Q: What does r2SCAN give for LuIn<sub>2</sub>Te<sub>2</sub>S<sub>2</sub> (No. 8)?
A: The heat of formation is -0.96 eV per atom.

Task: estimate the MACE-MPA-0+D3(BJ) (machine-learned potential) result for LaGeNO<sub>2</sub> (No. 74).
Answer: heat of formation -2.04 eV per atom

Q: What does HSE06 give for Ba4CuAuO4Cl2 (C2/m)?
A: The heat of formation is -2.20 eV per atom.

Q: What does rVV10 give for W5S6Se4 (Cm)?
A: The heat of formation is -0.72 eV per atom.

Q: What does r2SCAN give for CaMgTi2O6 (R3)?
A: The heat of formation is -3.35 eV per atom.

Q: What does r2SCAN give for Mg<sub>4</sub>ZnS<sub>3</sub>Se<sub>2</sub> (No. 160)?
A: The heat of formation is -1.45 eV per atom.

Task: estimate the HSE06 result for Hf6AuSn (Pm-3).
Answer: heat of formation -0.25 eV per atom

Q: What does GAM give for Al<sub>7</sub>P<sub>3</sub>As<sub>4</sub> (No. 160) (remark: doubtful: it includes the strain energy of another functional's geometry)?
A: The heat of formation is 0.10 eV per atom.

Q: What does PBEsol give for TaVCN (P63mc)?
A: The heat of formation is -0.91 eV per atom.

Q: What does MS-B86bl give for HfSn<sub>3</sub>S<sub>8</sub> (No. 3)?
A: The heat of formation is -0.44 eV per atom.

Task: estimate the LDA result for Ca<sub>2</sub>RhAl<sub>3</sub> (No. 166).
Answer: heat of formation -0.56 eV per atom

Q: What does PBEsol give for Sc<sub>2</sub>PdAu<sub>3</sub> (No. 99)?
A: The heat of formation is -0.85 eV per atom.